DFT results

Task: estimate the r2SCAN molecular dynamics result for the recoil ejection of F from the surface of Si(100)-(2×1), with one H on each dimer atom, then modified (added HF: 1.7 per nm²) (kick along the outward normal to the F atom, which has 1 F-Si bond to the surface and lies 0.13 Å below the highest atom, 1.18 nm² cell at 0 K, one trajectory after a recoil of 7.781 eV).
Answer: F kinetic energy perpendicular to the surface at 6.26 fs 6.36 eV, F kinetic energy perpendicular to the surface at 13.45 fs 4.45 eV, F kinetic energy perpendicular to the surface at 20.51 fs 3.17 eV, F kinetic energy perpendicular to the surface at 31.01 fs 1.96 eV, F kinetic energy perpendicular to the surface at 43.01 fs 1.32 eV and F kinetic energy perpendicular to the surface at 58.01 fs 0.97 eV